Simulation summary

crystal, space group, functional, volume [Å³ per atom]
B₅PAsSb₃, #160, PBEsol, 16
ordered AlP₀.₅As₀.₅, #156, GFN1-xTB (tight binding), 21